Crystal, System, Functional, Remark, "C 1s core-level binding energy (CLBE, from the surface's pre-adsorption vacuum level, aligned to one measured peak) [eV]"
"hydroxylated anatase TiO2(001), with 4.7 terminal OH per nm²", "C atom (bonded to 2 H, C and P) of intact adsorbed BuPO3H2, coverage 0.78 per nm²", r²SCAN ΔSCF on r²SCAN+rVV10 geometries, "its lab check passed, but had no case like this; the real surface's full reconstruction is left out", 290.68